DFT results

formula & space group & system & functional & remark & result \\
\hline
tetragonal Ir2GaB2 & I4/mmm, #139 & - & DFT-LDA & doubtful: it includes the strain energy of another functional's geometry & E_f -0.29 eV atom⁻¹ \\
monoclinic C9H4ClN3S2 & P2_1/c, #14 & - & HSE06+D3 & - & average Cl-site bond length (first coordination sphere) 1.704 Å \\
tetragonal Pu4CeCo3 & I4/mcm, #140 & - & DFT (PBEsol) & doubtful & DOS near E_F (about ±0.4 eV) 2.950 states/eV per atom; spin polarization P close to the Fermi level 62.87 %; highest spin magnetic moment among all atomic sites 4.462 μB \\
monoclinic Li6Pb4TaNbN8 & C2, #5 & on the lattice of Li6Ba4TaNbN8 & hybrid DFT (HSE06) & - & calculated minimum direct band gap 1.999 eV; median ħω of optical transitions 5.049 eV \\